Simulation summary

(1 1 12)[1-10] symmetric tilt boundary of C11b-WSi2 by DFT (r2SCAN) (remark: not checked against measurements) → separation work 2.84 J/m2
the Σ39 (111) twist grain boundary in fcc Rh by DFT (PBEsol) (remark: not checked against measurements) → separation work 4.18 J/m2
O-decorated interface (15 O/nm²) between two L1_2-phase Al3Sc(111) crystals, layers listed bottom-up, with close-packed rows aligned and the two leads in twin orientation by DFT (PBEsol) (remark: the same calculation in r2SCAN missed its lab check; an idealized interface; the parted faces rebuild; a lower structure may exist) → separation energy per unit area at the weakest plane 1.41 J/m2
Σ75 (7-51)[11-2] symmetric tilt grain boundary in CsCl-type RuAl by DFT (PBEsol) (remark: not checked against measurements; may depend on the cell's size) → separation work 3.82 J/m2
Σ11 (113)[1-10] symmetric tilt grain boundary in fluorite CoSi2 by DFT (PBEsol) (remark: not checked against measurements; may include another fault beside the boundary; a lower structure may exist) → separation work 3.49 J/m2
the Σ61 (954)[-111] symmetric tilt grain boundary in bcc Ta by DFT (r2SCAN) (remark: not checked against measurements; may depend on the cell's size) → separation work 4.93 J/m2
Σ3 (111)[1-10] symmetric tilt grain boundary in bcc Mo by DFT (r2SCAN) (remark: not checked against measurements) → separation work 4.41 J/m2
Σ5 (001) twist grain boundary in diamond-cubic C by DFT (r2SCAN) (remark: not checked against measurements) → separation work 7.69 J/m2
the (102) twin boundary in monoclinic HfO2 by hybrid DFT (HSE06) (remark: not checked against measurements) → separation work 1.94 J/m2
Σ29 (520)[001] symmetric tilt grain boundary in diamond-cubic Ge by DFT (PBEsol) (remark: not checked against measurements; may depend on the cell's size) → separation work 1.75 J/m2
Σ9 (552)/(-1-12)[1-10] asymmetric tilt grain boundary in CsCl-type IrAl by DFT (r2SCAN) (remark: not checked against measurements) → separation work 3.16 J/m2
the (21-34) twin boundary in WC-type MoP by RPBE (remark: not checked against measurements) → separation work 2.30 J/m2
Σ73 (1 1 12)[1-10] symmetric tilt grain boundary in bcc W by DFT (PBEsol) (remark: not checked against measurements; may depend on the cell's size) → separation work 6.48 J/m2
the Σ5 (110)/(7-10)[001] asymmetric tilt grain boundary in fcc Al by DFT (PBEsol) (remark: not checked against measurements) → separation work 1.76 J/m2
Σ83 (119)[1-10] symmetric tilt grain boundary in rock-salt TiC by RPBE (remark: not checked against measurements; a lower structure may exist) → separation work 1.77 J/m2
(113) twin in NiSi (MnP prototype) by DFT (PBEsol) (remark: not checked against measurements) → separation work 3.05 J/m2
the Σ51 (117)[1-10] symmetric tilt grain boundary in fcc Ag by DFT (r2SCAN) (remark: not checked against measurements; the cut leaves faces that lie above the crystal's plain ones) → separation work 1.80 J/m2
fcc Ir(111)/O/fcc Ir(111) junction with 6.9 O atoms per nm², stacking from bottom to top, close-packed rows parallel, leads aligned by DFT (r2SCAN) (remark: this method missed its lab check; an idealized interface) → separation energy per unit area at the weakest plane 2.76 J/m2
the (30-34)[1-210] symmetric tilt grain boundary in hcp Re by DFT (PBEsol) (remark: not checked against measurements; the work of separation may be too high; may not be converged; may depend on the cell's size) → separation work 6.22 J/m2
the Σ43 (335)[1-10] symmetric tilt grain boundary in rock-salt MgO by DFT (r2SCAN) (remark: not checked against measurements) → separation work 2.66 J/m2
Σ5 (210)[001] symmetric tilt grain boundary in rock-salt HfN by RPBE (remark: not checked against measurements) → separation work 2.14 J/m2
(32-52) twin in TaN (WC prototype) by RPBE (remark: not checked against measurements) → separation work 3.34 J/m2
(11-24)[1-100] symmetric tilt grain boundary in AlB2-type TiB2 by DFT (PBEsol) (remark: not checked against measurements; a lower structure may exist; the cut leaves faces that lie above the crystal's plain ones) → separation work 5.40 J/m2
the Σ5 (310) twin boundary in B20 CoSi by DFT (PBEsol) (remark: not checked against measurements) → separation work 3.61 J/m2
C11b-MoSi2(110)/Cl (11.3 nm⁻²)/C11b-MoSi2(110) stack, layers listed bottom to top, close-packed directions aligned by RPBE (remark: the same calculation in r2SCAN missed its lab check; an idealized interface; the parted faces rebuild; a small or negative work is unsure) → separation energy per unit area at the weakest plane -0.09 J/m2
the (111) twin boundary in C54 TiSi2, with a the shortest axis and c the longest by DFT (PBEsol) (remark: not checked against measurements; the cut leaves faces that lie above the crystal's plain ones) → separation work 3.50 J/m2
(110) bcc Mo/(111) fcc Cu junction incorporating 7.8 interfacial F atoms per nm² of contact area, lower crystal first, 11:14 ratio of surface cells, max. strain 1.7%, 4° between close-packed directions of adjacent crystals by RPBE (remark: the same calculation in r2SCAN missed its lab check; an idealized interface) → separation energy per unit area at the weakest plane 1.06 J/m2
the (-311) twin boundary in β-Ga2O3 by DFT (r2SCAN) (remark: not checked against measurements) → separation work 2.56 J/m2
bcc Mo(110) / 29 O atoms per nm² / hcp Ru(0001) junction, lower crystal first, 14:15 ratio of surface cells, max. strain 1.4%, 11° between close-packed directions of adjacent crystals by RPBE (remark: the same calculation in r2SCAN missed its lab check; an idealized interface; the parted faces rebuild; a small or negative work is unsure; a lower structure may exist) → separation energy per unit area at the weakest plane -0.06 J/m2
(-201) twin boundary in m-ZrO2 by hybrid DFT (HSE06) (remark: not checked against measurements) → separation work 1.66 J/m2
(501)[010] symmetric tilt grain boundary in θ-CuAl2 by DFT (PBEsol) (remark: not checked against measurements) → separation work 2.58 J/m2
bcc Nb symmetric tilt GB (Σ = 33, boundary plane (554), rotation axis [1-10]) by DFT (PBEsol) (remark: not checked against measurements) → separation work 3.95 J/m2